Computed values

Compound & Space group & System & Functional & Remark & Effective activation energy at 300 °C of diffusion by the Au vacancy, formation plus migration (across (001)) [eV] & Effective activation energy at 300 °C of diffusion by the Al antisite-vacancy pair, formation plus migration (across (001)) [eV] & Effective activation energy at 300 °C of diffusion by the Au antisite-vacancy pair, formation plus migration (across (001)) [eV] & Effective activation energy at 300 °C of diffusion by the divacancy, formation plus migration (across (001)) [eV] & Effective activation energy at 300 °C of diffusion by the Al interstitial, formation plus migration (across (001)) [eV] \\
\hline
AuAl & P2$_{1}$/m & 0.2 at% Al above stoichiometry, axes chosen so that β = 92° & RPBE + dilute-defect thermodynamics & the same calculation in r2SCAN missed its lab check on diffusion in compounds; a lower path may exist & 1.38 & 1.25 & 3.59 & 1.89 & 1.97 \\